Calculated properties

With HSE06 hybrid DFT, we obtain for Ag2PdCl5 in P-1, no. 2 a calculated least direct gap of 0.69 eV.

Calculations on Hf2Nb2O9 in R-3m with GGA-PBE yield a density of 3.56 g/cm³, an energy above competing phases of 81 meV/atom and a cohesive energy of 7.18 eV/atom.

With r²SCAN+rVV10, we obtain for YZrI6 in P-62m a volume of 40.8 Å³/atom.

Calculations on Li2MnAuF8 in P-1, no. 2 with r²SCAN+U+rVV10 (remark: the magnetic order is undecided) yield a magnetic moment of 0.00 μB/atom.